When N on Si's site in beta-Si3N4 (space group P63/m) (charge +2, spin 1/2, about Cs symmetry, nucleus: N with 2 Si at 1.72 Å, with the most spin) is calculated with r2SCAN on HSE06 geometries (remark: in a test radical the isotropic part was over 25% off the all-electron value), the isotropic ¹⁴N hfcc is 46.9 MHz and the ¹⁴N anisotropic hyperfine constant b (A∥ = a + 2b) is 36.9 MHz.

We ran ωB97X-D3(BJ) on gaseous GaMe2(NH3)⁺ (singlet, cation of: amminedimethylgallium) and found that its center–ligand internuclear distance R(Ga–C) is 1.926 Å, its R_Ga–N is 2.104 Å, its C–Ga–C angle is 149 degrees and its ∠C–Ga–N is 105 degrees.

We ran RPBE//r2SCAN+rVV10 on the reaction Sn* + 4 F* + 2 Hacac(g) → Sn vacancy + SnF2(acac)2(g) + 2 HF(g) at a top Sn atom (originally bonded to 5 O and 1 F) on fluorinated rutile SnO2(110), with 9.3 F per nm² (1.29 nm² cell) (remark: r2SCAN+rVV10 missed its lab check on which materials etch; sensitive to the slab's thickness) and found that its ΔE_overall per atom removed is 2.42 eV.

We ran r2SCAN on r2SCAN+rVV10 geometries on substitutional Y on the Al site at the 180° domain wall lying in the (21-30) plane of wurtzite AlN (+2% biaxial basal-plane strain, IDB* whose step shifts kinks spaced 2½ cells apart, defect in charge state 0, 82 Å² of boundary per defect) (remark: not checked against measurements) and found that its energy barrier for the DW to step through the point defect, easy direction of motion is 0.645 eV, its harder-direction activation barrier for a domain-wall step across the defect is 0.668 eV, its overall energy barrier for the domain wall to pass the defect, easier direction is 0.995 eV, its ΔE_barrier for the DW to pass the defect, overall, harder direction is 1.055 eV and its domain-wall motion barrier without the defect, for the same wall area is 0.843 eV.

When the CH3CCHCCH3* → CH3CCHCCH2* + H* reaction on NiAl(110) is calculated with non-spin-polarized r2SCAN+rVV10//rev-vdW-DF2 (remark: the same calculation in rev-vdW-DF2 missed its lab check; these minima needn't be the lowest), the ETS − E_min, with min the local minimum just before the transition state is 0.450 eV and the reverse activation barrier from the local minimum immediately after the transition state is 0.415 eV.

We ran B3LYP-D4/C-PCM with 12 explicit outer waters on [Fe(C3H4N2)(H2O)5]²⁺(aq) (octahedral, quintet, ligand bound by 1 ring N, protonated at ring N; ligand, in any protonation state: pyrazole) and found that its avg. d(Fe–N_ring) is 2.128 Å, its average Fe–O distance to the coordinated water molecules is 2.187 Å, its number of H-bonds donated by the solute to the outer waters is 10 and its H-bond count with outer waters (solute as acceptor) is 3.

When Mg and Nb co-doped wurtzite GaN (25% and 12.5% of cation sites, respectively) (fully relaxed Ga30Mg12Nb6N48 supercell, one special quasi-random structure) is calculated with HSE (remark: not checked against measurements), the squared thickness-mode coupling factor k_t² is 4.6 %.

When SrTiO3 perovskite with 1 Ca on Ti sites and 1 oxygen vacancy per 8 f.u. (most favorable arrangement found, cell and ions relaxed, space group P1, referred to pseudo-cubic axes a ≤ b ≤ c) is calculated with GGA-PBEsol (remark: not checked against measurements; the cell is polar, so this may be a frozen ferroelectric's response; omits the quantum motion that keeps real SrTiO3 non-polar; includes local shifts around the defects), the ionic polarization calculated from formal charges is 13.7 μC/cm2.

We ran transition-state theory with Eckart tunneling on ωB97M-V//ωB97X-D3(BJ) on the gas-phase oxidative addition CuI + SiH2Cl2 → Cu(SiH2Cl)ClI (remark: this method missed its lab check on rates; needs a change of spin, so may be far slower; may be far slower at low pressure; a path in another spin may be far faster) and found that its log10 of the reactive fraction of collisions (spin-triplet route, 100 °C, infinite-pressure limit) is -34.3, its log10 of the reactive fraction of collisions (spin-triplet route, 200 °C, infinite-pressure limit) is -27.8, its log10 of the reactive fraction of collisions (spin-triplet route, 300 °C, infinite-pressure limit) is -23.5 and its log10 of the reactive fraction of collisions (spin-triplet route, 400 °C, infinite-pressure limit) is -20.5.

When the reaction CH3NH2* → CH3NH* + H* on Si-terminated TiSi(210) (axes b < c < a) is calculated with RPBE//rev-vdW-DF2 (remark: not checked against measurements), the reaction energy for separately adsorbed reactants and products is 0.45 eV.

We ran HSE on monoclinic (P21/c) Hf0.5Zr0.5O2 with La on 6.25% and Si on 3.12% of cation sites and compensating vacancies on 1.56% of O sites (fully relaxed Zr15Hf14La2SiO63 supercell, one special quasi-random structure) (remark: not checked against measurements) and found that its computed Eg (counting any defect levels) is 5.6 eV.

When the point defect B_{i} in 4H-SiC (spin magnetic moments of 0 and 1 μB in charge states +3 and +2, respectively, metastable in charge state +2) is calculated with DD-r2SCAN (remark: from an extrapolated curve; such values missed their lab check), the relaxation energy in charge state +2, from the equilibrium geometry of charge state +3 is 1.56 eV.

When cleavage of bromine from surface-bound Al(C2H5)3Br, with Al(C2H5)3 and Br both staying adsorbed, on Al3Ta(110) terminated by aluminum is calculated with RPBE//rev-vdW-DF2 (remark: the barrier may be too low, as DFT didn't follow the whole path), the activation energy from the adsorbed reactant is 0.38 eV.

We ran r2SCAN on r2SCAN+rVV10 geometries on an O atom (in a molecule with no bond to the surface; bonded to 2 H; accepting an H bond from O, donating an H bond to O) of intact adsorbed H2O on amorphous SiO2 with 4.1 OH per nm² (coverage 0.69 per nm²) (remark: one small patch, and a learned potential made the glass; the surface is metastable, as it has a lower form) and found that its ground-state QTAIM charge of O is -1.29 e, its QTAIM charge of O in the presence of the core hole, including the hole's charge is -0.97 e and its screening electrons gained by the adsorbate with the core hole (Bader count, which overstates charge transfer) is 0.13.

We ran ωB97M-V/SMD//B3LYP-D4 on the aqueous cleavage of the Si-C bond of Si(OH)3-CH=CH2 (a cluster model of a low-k film, as made or after a plasma) by OH⁻ (with 3 extra explicit water molecules and 1 M etchant, via an associative route) (remark: this method missed its lab check) and found that its relative electronic energy of the pre-reactive complex (separated reactants set to zero) is -80.4 kJ mol⁻¹, its electronic energy of transition state 1 (silicon–oxygen bond formation) referenced to the infinitely separated reactants is -27.7 kJ mol⁻¹, its relative electronic energy of the adduct intermediate (separated reactants set to zero) is -55.8 kJ mol⁻¹, its electronic energy of TS2 (Si-C bond cleavage and H transfer) relative to the separated reactants is 26.9 kJ mol⁻¹ and its product complex (PC) electronic energy relative to infinitely separated reactants is -166.0 kJ mol⁻¹.

When substrate-free 1L 2H-MoSe2 with one Bi adatom is calculated with r2SCAN+rVV10 (remark: not checked against measurements), the binding energy of the free neutral atom to the sheet (positive if bound) is 0.33 eV.

We ran HSE06-D3(BJ)//r2SCAN+rVV10 on the reaction O-H* + AsH3 → O-AsH2* + H2 on amorphous HfO2 with 6.7 OH/nm² (supercell area of 1.19 nm²) (remark: r2SCAN+rVV10 missed its lab check on barriers; a lower path may exist; one patch of a glass that a learned potential made) and found that its activation energy Ea referenced to the adsorbed state is 2.43 eV and its transition-state energy relative to the separated reactants is 1.74 eV.

We ran RPBE on Pd2Si (space group P-62m) (remark: not checked against measurements; the phonons aren't converged) and found that its λ is 0.369, its a-axis transport EPC constant is 0.400, its transport electron-phonon coupling constant λtr along c is 0.446 and its Allen-Dynes logarithmic average phonon frequency is 8.23 meV.

We ran HSE on the point defect Mn_{Si} in Si (lowest formation energy configuration for each q) and found that its (0/-1) charge transition level above the VBM at -1.5% hydrostatic volume change is 0.631 eV, its (0/-1) charge transition level above the VBM at +1.5% hydrostatic volume change is 0.625 eV, its Ev-referenced 0/-1 charge-state transition energy at -2% biaxial strain in the (001) plane, most favourable orientation is 0.650 eV and its Ev-referenced 0/-1 charge-state transition energy at +2% biaxial strain in the (001) plane, most favourable orientation is 0.393 eV.

When tetragonal PdLaSb2 (space group P4/nmm, #129) (r2SCAN lattice parameters and atomic positions) is calculated with HSE06 + Boltzmann transport with a constant mean free path (remark: not checked against measurements; without dispersion, so weakly bound layers or chains may lie too far apart), the Δρ⊥/ρ0 (orbital, averaged over three axes, Bλ = 100 T·nm) is 3.4 %, the Δρ⊥/ρ0 (orbital, averaged over three axes, Bλ = 1000 T·nm) is 76 %, the longitudinal orbital MR (three-axis average, field × mean free path = 100 T nm) is 1.7 % and the longitudinal orbital MR (three-axis average, field × mean free path = 1000 T nm) is 22 %.

When the reaction O-H* + ZnEt2 → O-ZnEt* + C2H6 (first ligand exchange) on amorphous InGaZnO4 with 6.9 OH per nm² (1.16 nm² cell) is calculated with RPBE//r2SCAN+rVV10 (remark: not checked against measurements; one patch of a glass that a learned potential made), the adsorption energy before reaction (negative if bound) is 0.47 eV, the E(separated products) − E(separated reactants) is -0.87 eV, the energy change from the separated reactants to the separated products, at the energetically preferred site found is -1.17 eV, the reaction energy to the adsorbed product state, referenced to the separated reactants, before desorption is -0.62 eV and the energy cost of desorbing the gaseous product from the surface is -0.25 eV.

We ran HSE06 ΔSCF on r2SCAN+rVV10 geometries on a surface Zr atom (bonded to 5 O; 0.9 Å below the surface's top heavy atom; one of 4 alike) of clean monoclinic ZrO2(001) surface (remark: its lab check passed, but had no case like this; the surface is metastable, as it has a lower form; less sure for a transition metal in a compound) and found that its XPS chemical shift of Zr 3d5/2 from the substrate component is -0.03 eV.

We ran a collision-limit estimate on r2SCAN-D4//PBE0-D3(BJ) on the gas-phase reaction GeCpCl3 → GeCl3 + Cp (remark: not checked against measurements) and found that its log10 k∞ (s⁻¹), upper bound, 200 °C is -5.1, its log10 k∞ (s⁻¹), upper bound, 300 °C is -0.8 and its log10 k∞ (s⁻¹), upper bound, 400 °C is 2.3.

We ran HSE on O vacancy in amorphous Ta2O5 stack with TiN(001) electrodes and 5.2 extra O per nm² (interface #2, 1.9 Å from the electrode's outermost atomic layer, first shell of 1 Ta and 1 Ti, 8.6×10¹³/cm²) (remark: one site in one model; only metastable here; only its sign was checked against measurements) and found that its electron barrier shift (positive for an increase in effective work function) is -0.26 eV.

We ran r²SCAN on the antipolar Pbca phase of Hf0.5Zr0.5O2 with Al and P substituted on 9.38% and 9.38% of the cation sites, respectively (fully relaxed Hf13Zr13Al3P3O64 supercell, one special quasi-random structure) (remark: not checked against measurements) and found that its relative energy (monoclinic phase = 0) is 163.8 meV per formula unit.

We ran a collision-limit estimate on r2SCAN-D4//PBE0-D3(BJ) on the gas-phase reaction PCl → P + Cl (remark: not checked against measurements) and found that its log10 k∞ (s⁻¹), upper bound, 200 °C is -23.0, its log10 k∞ (s⁻¹), upper bound, 300 °C is -16.4 and its log10 k∞ (s⁻¹), upper bound, 400 °C is -11.8.

We ran HSE on the V_{Si}–V_{Si} pair in zinc-blende Si0.5Ge0.5 (ordered alloy, total magnetic moment 1 μB for q = +1 and 0 μB for q = 0) (remark: the same atoms are lower as another defect; it has rearranged away from the named sites; the spin is unsure; may be a broken-symmetry spin state; such barriers missed their lab check, and real ones can be far lower) and found that its Marcus barrier height for electron trapping at the defect with charge +1 is 1.95 eV, its classical hole capture barrier at charge 0 from the configuration coordinate diagram is 0.00 eV and its Marcus activation energy for hole capture by the defect in charge state 0 is 0.00 eV.

When the neon–barium neutral-atom pair in isolation (lowest state found, E(AB) − E(A) − E(B)) is calculated with scalar-relativistic LDA (remark: not checked against measurements), the interatomic potential at 0.6 Å is 615.4 eV, the interatomic potential at 0.7 Å is 379.7 eV, the interatomic potential at 0.8 Å is 232.1 eV, the interatomic potential at 0.9 Å is 143.0 eV, the interatomic potential at 1 Å is 90.35 eV and the interatomic potential at 1.1 Å is 59.05 eV.

When the gas-phase ion-pair formation e⁻ + CuCl(SMe2) → Cu(SMe2)⁺ + Cl⁻ + e⁻ is calculated with PBE0-D3(BJ)//ωB97X-D3(BJ) (remark: not checked against measurements), the thermodynamic threshold energy at 0 K is 7.03 eV.

When an ordered monolayer of the amine C12H27N (R-NH2 → RNH2*, R = dodecyl) on bare α-Al2O3(0001) (3.41 molecules per nm², 2 per cell) is calculated with r2SCAN+rVV10 on rev-vdW-DF2 geometries (remark: this kind of calculation missed its lab check; such changes were mostly too negative), the work function change upon coating (vacuum level shift, no band bending) is -2.33 eV.

We ran r2SCAN+rVV10//rev-vdW-DF2 on the reaction Co(CO)* → Co* + CO* on Si-terminated CoSi2(111) precovered with 8.1 O per nm² (A = 1.12 nm²) (remark: this method puts whole depositions too far uphill; the surface itself rearranges; the layer rearranges into a lower form than its reference; an adsorbed state may be short-lived; the layer has a lower arrangement that the search missed; the search may have missed a lower arrangement of the layer; may include a further rebuilding of the surface) and found that its reaction energy for separately adsorbed reactants and products is -0.03 eV.

When the point defect P_{Al} in CuAu-ordered Ga0.5Al0.5As (ordered structure, atoms exchanged with the bulk elements) is calculated with HSE (remark: not checked against measurements), the defect formation energy at mid-gap is 3.08 eV, the ground-state defect charge for EF − EV = Eg/2 is 1 e, the formation energy E_f of the defect with charge +2 for a Fermi level at the top of the valence band is 1.30 eV, the formation energy E_f of the defect with charge +1 for a Fermi level at the top of the valence band is 2.16 eV and the formation energy E_f of the defect with charge 0 for a Fermi level at the top of the valence band is 3.23 eV.